First-principles data

- RbCuS (Cmcm): r2SCAN+D4 m$_e$* 0.48 m_0